- hexagonal cadmium(II) sulfide: r2SCAN+D3 high-frequency dielectric constant ε_∞ 5.39 [measured: electronic permittivity 5.2 (wurtzite, averaged)]
- rock salt lead(II) telluride: PBE+D3 high-frequency dielectric constant ε_∞ 28.3 [measured: electronic permittivity 34.3 (8e+18 carriers per cm³, 300 K, p-type, infrared reflectivity)]
- SrGa2S4 (space group Fddd): BLYP high-frequency dielectric constant ε_∞ 5.06
- rock salt caesium fluoride: r2SCANh high-frequency dielectric constant ε_∞ 2.24 [measured: electronic permittivity 2.16]
- α-bismuth orthoniobate: r2SCANh high-frequency dielectric constant ε_∞ 5.21
- Sr2CuO2Br2 (space group I4/mmm): PBE0 high-frequency dielectric constant ε_∞ 3.60
- BaEr2ZnO5 (space group Pnma): r2SCAN0 high-frequency dielectric constant ε_∞ 3.79
- monoclinic magnesium tungsten oxide: r2SCAN+D3 high-frequency dielectric constant ε_∞ 4.12
- α-Bi2O2(SeO3) (space group Aem2): revPBE high-frequency dielectric constant ε_∞ 4.52
- LiMgVO4 (space group Cmcm): DFT-PBEsol high-frequency dielectric constant ε_∞ 3.64
- lithium hydride (space group Fm-3m), using the r²SCAN-relaxed structure: DFT-PBEsol (remark: on the structure from r²SCAN) high-frequency dielectric constant ε_∞ 4.65 [measured: electronic permittivity 3.6 (table mostly at 300 K)]
- CaSnSiO5 (space group C2/c): BLYP high-frequency dielectric constant ε_∞ 3.44
- scheelite-type calcium molybdenum oxide (space group I41/a): r2SCAN0 high-frequency dielectric constant ε_∞ 3.43
- strontium gallate (space group P21/c): r2SCANh high-frequency dielectric constant ε_∞ 3.06
- rock-salt CaS (space group Fm-3m): r2SCANh high-frequency dielectric constant ε_∞ 4.41
- lead difluoride (space group Fm-3m): B3LYP high-frequency dielectric constant ε_∞ 2.97 [measured: electronic permittivity 2.9 (fluorite, approximate value)]
- rutile TiO2 (space group P42/mnm): HSE06+D3 high-frequency dielectric constant ε_∞ 6.01 [measured: electronic permittivity 7.33 (rutile, low temperature)]
- antifluorite dimagnesium germanide: r2SCAN+D3 high-frequency dielectric constant ε_∞ 12.8 [measured: electronic permittivity 13.9]
- gallium(III) phosphide: r2SCAN0 high-frequency dielectric constant ε_∞ 8.41 [measured: electronic permittivity 9.036 (300 K)]
- B1 barium monoxide, using the r²SCAN-relaxed structure: DFT-HSE06 (remark: on the structure from r²SCAN) high-frequency dielectric constant ε_∞ 3.67 [measured: electronic permittivity 3.9 (square of refractive index)]
- olivine-type lithium magnesium orthophosphate: BLYP high-frequency dielectric constant ε_∞ 2.64
- zinc blende boron monophosphide (space group F-43m): DFT-HSE06 high-frequency dielectric constant ε_∞ 8.35 [measured: electronic permittivity 8.2 (zinc-blende)]
- chalcopyrite AgInSe2 (space group I-42d), on the r2SCAN+rVV10 structure: r2SCAN+rVV10 with independent particles and HSE06's gap high-frequency dielectric constant ε_∞ 7.61 [measured: electronic permittivity 7.2 (chalcopyrite)]
- Ca2AlNbO6 (space group P21/c): HSEsol high-frequency dielectric constant ε_∞ 4.02